Computed values

formula & space group & expt. & theory & remark & result \\
\hline
Mn$_2$BiSbO$_6$ & Cm, No. 8 & - & vdW-DF & - & average DOS within approximately ±0.2 eV of the Fermi level 0.141 states/eV per atom; spin polarization around the Fermi energy 100 %; largest single-site spin moment (m$_{max}$) 3.763 μ_B \\
MgCd5S3Se3 & P3m1 & - & SevenNet-0 (machine-learned potential) & without LO-TO splitting & highest-frequency Γ mode without LO–TO splitting 318 cm-1 \\
t-tellurium & - & bulk modulus = 24 GPa & AM05 & - & compression modulus 32 GPa \\
HgMn2O4 & C2/c & - & WC & - & electron effective mass m* 0.43 m0 \\